First-principles data

Cs₂ScInBr₆ (space group P-6m2, no. 187)
functional: r2SCAN+rVV10
magnetization M: 0.00 μ_B/atom

Rb₂AsTe₃ (space group P-1, no. 2)
functional: r2SCAN+rVV10
theoretical density: 4.48 g/cc
E_hull (compound itself excluded from the hull): 65 meV/atom
cohesive energy per atom: 2.70 eV/atom

ScZn3 (space group P63/mmc)
functional: DFT-r2SCAN
theoretical density: 6.23 g/cc
E_hull (compound itself excluded from the hull): 30 meV/atom
cohesive energy per atom: 2.44 eV/atom
N(E_F): 0.41 per eV per atom

Cu₂BeO₃ (space group P-4m2, no. 115)
functional: DFT-r2SCAN
heat of formation: -1.47 eV/atom